Simulation summary

formula; symmetry; theory; DOS within ~0.4 eV of E_F [states/eV per atom]
Sr3Si5; No. 157; GGA-PBEsol; 0.319